When ordered In₀.₇₅Ga₀.₂₅Se [Pm] is calculated with HSE06@PBE, the computed band-gap energy is 1.06 eV.

When the (100) facet of BaAuSn₃ [I4mm] (7.5 Å thick) is calculated with hybrid DFT (HSE06), the computed band-gap energy is 0.00 eV.

When HfZr2MoC4 [C2/m] is calculated with hybrid DFT (HSE06), the computed band-gap energy is 0.00 eV.

We ran HSE12 on the (110) facet of ordered Mg₀.₅Hg₀.₅Se [I4̄2d] (8.5 Å thick) and found that its computed band-gap energy is 2.64 eV.

When AlGa5Te6 [Cm] is calculated with r2SCAN+D3(BJ), the computed band-gap energy is 0.60 eV.

When RuRh₄Al₅ [P4/mmm] is calculated with vdW-DF-cx, the computed band-gap energy is 0.00 eV.

We ran HISS on the (110) surface of Y5NiAu4 [P4/mmm] (9.9 Å film) and found that its computed band-gap energy is 0.00 eV.

We ran hybrid DFT (HSE06) on Ag₂HgSiSe₄ [Pmn2₁] and found that its computed band-gap energy is 1.05 eV.

We ran DFT (LDA) on Ca2TeCl2 [P-3m1] and found that its computed band-gap energy is 2.44 eV.

We ran DFT (PBEsol) on PtNi2Si4 [R-3m] and found that its computed band-gap energy is 0.00 eV.

As measured, SrBi2O6 (P-31m) has an optical gap of 2.0 eV (diffuse reflectance). We ran r2SCANh on SrBi₂O₆ [P3̄1m] and found that its computed band-gap energy is 2.47 eV.

When La₂Ni₃Pd₄ [Fmmm] is calculated with DFT (PBEsol), the computed band-gap energy is 0.00 eV.